Computed values

We ran r²SCAN on brittle cleavage along a (111) sheet of Ti solutes occupying Co lattice sites in cobalt disilicide (CoSi2) (Fm-3m) (fluorite lattice, Ti sheet at 2.05 per nm² = 1 per 4 2D primitive cells, neutral cell, interplanar spacing at the cut 1.53 Å, Si termination on both cleaved faces, with Ti sitting on the surface after cleaving and relaxation) and found that its work function (of the face with Ti) is 4.73 eV.

When decohesion at a (100) layer of interstitial helium atoms in copper (Cu) (Fm-3m) (He at the cleaved surface after relaxation, He areal density 3.92 nm⁻², i.e. 1 per 4 in-plane primitive cells, uncharged cell, interlayer spacing 1.79 Å at the cut) is calculated with r²SCAN, the work function (of the face with He) is 4.54 eV.